First-principles data

Ta₂Nb₄CN₅ (P6̄m2, hexagonal), Sb at the N position (site 1 of 3), 1 in 20; MACE-MPA-0 (machine-learned potential); substitution energy: 8.6 eV
SrHfZr₂N₄ (strontium hafnium zirconium nitride) (R3m, rhombohedral), Pb at the Zr position (site 2 of 2), 1 in 8; HSE06 (remark: doubtful: it includes the strain energy of another functional's geometry); substitution energy: 7.1 eV